r2SCAN meta-GGA gives the (102) surface of AgCu2NbTe4 (P-42m) a surface energy γ of 0.5 J/m2.

r2SCAN meta-GGA gives a (0 1 0)-oriented NiPdCuIn surface (Pmmm, orthorhombic) (nonmagnetic calculation) a surface energy γ of 1.5 J/m2.